Simulation summary

When substitutional La on the Zr site (La_Zr) in ZrSnS2Te2 [P3m1, No. 156] (1 of 4 replaced) is calculated with PBE+D3(BJ), the electronic DOS in a window of about ±0.4 eV centered on the Fermi energy is 0.338 states/eV per atom.
When Nb4InC3 [P63/mmc] is calculated with DFT (PBEsol), the electronic DOS in a window of about ±0.4 eV centered on the Fermi energy is 0.272 states/eV per atom.
When ZrScAgHg5 [Amm2, No. 38] is calculated with r2SCAN meta-GGA, the electronic DOS in a window of about ±0.4 eV centered on the Fermi energy is 0.565 states/eV per atom and the enthalpy of mixing ΔH_mix from the P-6m2 end members ZrScHg6 and ZrScAg6 is -16.58 meV atom⁻¹.
When substitutional Al on the Li site (Al_Li) (site 6 of 6) in Li6CdTl5 [P3m1, No. 156] (Al doping level: 16.7%) is calculated with DFT (PBEsol), the electronic DOS in a window of about ±0.4 eV centered on the Fermi energy is 0.328 states/eV per atom.
When a neutral Ag vacancy (V_Ag) (next to 12 Ag) in Ag3In [P-3m1, No. 164] (periodic cell with 36 atoms) is calculated with DFT (PBEsol) (remark: doubtful), the electronic DOS in a window of about ±0.4 eV centered on the Fermi energy is 0.285 states/eV per atom.
We ran DFT (PBE) on substitutional Cu on the Ni site (Cu_Ni) in nickel disilicide [Fm-3m, No. 225] (1 of 8 replaced) and found that its electronic DOS in a window of about ±0.4 eV centered on the Fermi energy is 0.307 states/eV per atom.
When substitutional B on the C site (B_C) (site 3 of 3) in Nb2Si3C5 [Imm2, No. 44] (B doping level: 20%) is calculated with r²SCAN+D3(BJ)-ATM, the electronic DOS in a window of about ±0.4 eV centered on the Fermi energy is 0.346 states/eV per atom.
We ran PBE+D3 on Te substituting for As (next to 1 Be and 3 Ge) in BeGeAs2 [R3m] (1 in 14) and found that its electronic DOS in a window of about ±0.4 eV centered on the Fermi energy is 0.118 states/eV per atom.
We ran r2SCAN meta-GGA on a neutral Ni-on-S antisite in millerite (NiS) [R3m] (30-atom cell) and found that its electronic DOS in a window of about ±0.4 eV centered on the Fermi energy is 0.542 states/eV per atom.
When L12 AuCu3 [Pm-3m] is calculated with DFT (PBE), the electronic DOS in a window of about ±0.4 eV centered on the Fermi energy is 0.304 states/eV per atom.
We ran DFT (PBE) on substitutional Sn on the Mo site (Sn_Mo) in molybdenum monocarbide [P6_3/mmc, No. 194] (1 of 18 replaced) and found that its electronic DOS in a window of about ±0.4 eV centered on the Fermi energy is 0.356 states/eV per atom.
When a neutral Br vacancy (V_Br) (site 2 of 2) in ordered RuCl1.5Br1.5 [Amm2, No. 38] (periodic cell with 32 atoms) is calculated with rev-vdW-DF2 (remark: doubtful), the electronic DOS in a window of about ±0.4 eV centered on the Fermi energy is 0.599 states/eV per atom.